transition-state theory on rev-vdW-DF2//r²SCAN+rVV10 gives the reaction OH* + BuSH → SBu* + H2O (BuSH = butanethiol) on a-HfO2 with an OH site density of 6.7 sites/nm² (at a gas pressure of 10 Pa, in a 1.19 nm² simulation cell) (remark: this method missed its lab check on sticking probabilities; one patch of a glass that a learned potential made) a log10 of the site-normalized net reaction rate in s⁻¹ at 150 °C, with competing channels neglected of 2.1, a log10 of the site-normalized net reaction rate in s⁻¹ at 250 °C, with competing channels neglected of 1.9, a log10 of the site-normalized net reaction rate in s⁻¹ at 350 °C, with competing channels neglected of 1.6 and a log10 of the site-normalized net reaction rate in s⁻¹ at 450 °C, with competing channels neglected of 1.3.